Computed values

| compound | space group | theory | formation energy per atom [eV/atom] |
|---|---|---|---|
| monoclinic NbV3O8 | Cm, monoclinic | r²SCAN+U | -2.62 |
| Y2SbTe3 | P-4m2 | r²SCAN+rVV10 | -1.35 |
| tetragonal Au2InAlTe4 | I-4, tetragonal | r²SCAN+rVV10 | -0.27 |
| tetragonal Ag2BeSiSe4 | I-4, tetragonal | revTPSS | -0.35 |
| tetragonal Zr2TiIr3Bi3 | I-4m2, tetragonal | r2SCAN | -0.70 |
| La3Au3BiSb3 | R3m | HSE06 | -0.92 |
| monoclinic BaSr2SnS4 | Cm, monoclinic | r²SCAN+rVV10 | -1.97 |
| La2AlI3 | P21/c | r2SCAN | -1.37 |